DFT results

Crystal	Space group	System	Method	Remark	Result
In<sub>2</sub>AlN<sub>3</sub>	P3m1	(0001)-plane biaxial strain: -2%	r2SCAN meta-GGA	-	ε<sub>⊥</sub> (normal to the (0001) plane) 1.102 %
ZrV<sub>4</sub>Hf	F-43m	in the ZrV<sub>4</sub>W lattice	r2SCAN+rVV10	doubtful: the average over energy may be far from the value at the Fermi level itself, and can even change the other way	electronic DOS in a window of about ±0.2 eV centered on the Fermi energy 1.721 states/eV per atom
LuCd<sub>2</sub>	P6/mmm	-	PET-OMAD-S (machine-learned potential)	-	formation energy per atom -0.29 eV per atom
PtNiSi<sub>2</sub>	Pmn2<sub>1</sub>	-	rSCAN	doubtful: it includes the strain energy of another functional's geometry	formation energy per atom -0.55 eV per atom
Mo<sub>2</sub>PtS<sub>6</sub>	C2/m	-	rVV10	-	Hill shear modulus 31.92 GPa; Hill-averaged Young's modulus 80.04 GPa; ν<sub>H</sub> 0.254
SrBaNI	P-3m1	-	TM	-	conduction-band effective mass 0.87 m0
MgSbO<sub>2</sub>F	P2<sub>1</sub>/m	uniaxial strain ε = -1% along [001]	vdW-DF	-	E(ε) − E(0) 0.251 meV/atom; applied uniaxial stress (σ > 0 for tension) -0.534 GPa
Sr<sub>4</sub>SSe<sub>3</sub>	P4/mmm	-	SevenNet-l3i5 (machine-learned potential)	-	bulk elastic modulus 43 GPa
Mg<sub>2</sub>CdZn<sub>2</sub>S<sub>5</sub>	I-4m2	+3% biaxial strain in (001), no Poisson relaxation	r2SCAN meta-GGA	-	softest optical mode frequency at q = 0 (negative if unstable) 52.23 cm-1; average electronic part of the relative permittivity 4.703; static refractive index n(0) averaged over directions 2.169; birefringence (n<sub>e</sub> − n<sub>o</sub>) -0.035
AgGaSn<sub>2</sub>	P4/mmm	-	DFT (PBEsol)	-	calculated band gap E<sub>g</sub> 0.00 eV
SrGe<sub>2</sub>Br<sub>6</sub>	C2/m	-	rVV10	-	calculated band gap E<sub>g</sub> 2.39 eV
AgCu<sub>2</sub>AsTe<sub>4</sub>	I-42m	(001)-plane biaxial strain: +1.6%	r2SCAN meta-GGA	-	calculated band gap E<sub>g</sub> 0.00 eV
Ti<sub>2</sub>VAu	P4/mmm	-	SevenNet-0 (machine-learned potential)	-	volume per atom 16.2 Å³/atom
K<sub>2</sub>Li<sub>2</sub>STe	P4mm	-	HSEsol+SOC	-	calculated band gap E<sub>g</sub> 3.11 eV
InGaAsSb	Pmm2	uniaxial strain ε = -4.5% along [100]	MACE-MPA-0+D3(BJ) (machine-learned potential)	without LO-TO splitting	highest Γ-point phonon frequency 245 cm-1
MgCdHgSe<sub>3</sub>	Cm	-	PET-MAD-S 1.6+D3(BJ) (machine-learned potential)	-	volume per atom 27.8 Å³/atom